Compound & Symmetry & Functional & Remark & Mixing energy relative to Rb$_2$RuO$_2$Cl$_4$ and K$_2$RuO$_2$Cl$_4$ in the I4/mmm structure [meV atom⁻¹] \\
\hline
RuRbKO$_2$Cl$_4$ & I$\bar{4}$m2, No. 119 & HSE06 & doubtful: it includes the strain energy of another functional's geometry & 1.962 \\